Simulation summary

Calculations on the (11-20) surface of KNaCu2Te2 (P-3m1) (11.0 Å film) with HISS yield an E_vac − E_CBM of 2.40 eV.
Calculations on the (101) facet of CsPbCl₂Br (#127) (film 9.4 angstroms in thickness) with hybrid DFT (HSE06) yield an E_vac − E_CBM of 2.41 eV.
Calculations on a film, in (001) orientation, of PtN₂ (roughly 12 Å in thickness, outermost N sites occupied by As) with DFT (r2SCAN) yield an E_vac − E_CBM of 4.47 eV.
With DFT (r2SCAN), we obtain for the (001) facet of Al₂Ge₂O₇ (#15) (film 13.7 angstroms in thickness) an E_vac − E_CBM of 4.09 eV.
Calculations on the (112̄0) facet of ilmenite-type ZnSnO₃ (film 10.6 angstroms in thickness) with DFT (r2SCAN) (remark: doubtful: the cell isn't fully relaxed) yield an E_vac − E_CBM of 5.33 eV.
With rev-vdW-DF2, we obtain for a sheet of ScSCl (Pmmn) (2 layers) an E_vac − E_CBM of 4.89 eV.
With hybrid DFT (HSE06), we obtain for the (110) surface of HgZnTe2 (I-42d) (6.7 Å film) an E_vac − E_CBM of 3.61 eV.
Calculations on the (100) facet of CsCu₂Cl₂I (#11) (film 21.2 angstroms in thickness) with GAM yield an E_vac − E_CBM of 2.35 eV.
Calculations on I replacing Se (I_Se) in a sheet of VSe₂ (4.17% I-doped) with HISS (remark: doubtful) yield an E_vac − E_CBM of 5.47 eV.
Calculations on the (112̄0) facet of LiAuC₂ (#187) (film 9.4 angstroms in thickness) with DFT (LDA) yield an E_vac − E_CBM of 4.80 eV.
Calculations on the (112̄0) facet of Ba₂AuO₂Br (#166) (film 6.4 angstroms in thickness) with DFT (PBEsol) yield an E_vac − E_CBM of 1.73 eV.
With HISS, we obtain for the (001) surface of YGaF6 (Fm-3m) (4.1 Å film) an E_vac − E_CBM of 3.19 eV.
Calculations on the (010) facet of Ge₂Sb₂SeTe₄ (#8) (film 8.9 angstroms in thickness) with r2SCAN+rVV10 yield an E_vac − E_CBM of 4.62 eV.
Calculations on the (010) surface of Cs2OsO2F4 (C2/m) (9.5 Å film) with vdW-DF-cx yield an E_vac − E_CBM of 3.76 eV.
Calculations on a two-dimensional crystal of Na₂PdCl₆ (#148) (3 monolayers) with DFT (PBEsol) yield an E_vac − E_CBM of 5.96 eV.
Calculations on the (100) facet of ScBiSe₃ (#11) (film 13.0 angstroms in thickness) with DFT (PBEsol) yield an E_vac − E_CBM of 5.19 eV.
Calculations on a two-dimensional crystal of ZrS₂I₂ (#12) (1 layer thick) with r2SCAN+D3(BJ)-ATM yield an E_vac − E_CBM of 4.56 eV.
Calculations on the (112̄0) facet of RbLuO₂ (#194) (film 5.1 angstroms in thickness) with r2SCAN+D3(BJ) yield an E_vac − E_CBM of 1.15 eV.
Calculations on a two-dimensional crystal of ZrSe₂I₂ with DFT (PBEsol) yield an E_vac − E_CBM of 4.46 eV.
With hybrid DFT (HSE06), we obtain for the (100) surface of Ba2SrFeO6 (I4/m) (5.9 Å film) an E_vac − E_CBM of 3.45 eV.
Calculations on a two-dimensional crystal of AsS₂ (#5) (3 monolayers) with r2SCAN+D3(BJ) yield an E_vac − E_CBM of 3.66 eV.
With DFT (PBEsol), we obtain for the (110) surface of Fr2KAlCl6 (Fm-3m) (7.5 Å film) an E_vac − E_CBM of 2.11 eV.
Calculations on the (001) facet of AlSiP₃ (#62) (film 12.1 angstroms in thickness) with WC yield an E_vac − E_CBM of 4.56 eV.
Calculations on the (010) facet of Sn₂Ge₃Se₄Te (#8) (film 8.2 angstroms in thickness) with DFT (r2SCAN) yield an E_vac − E_CBM of 3.94 eV.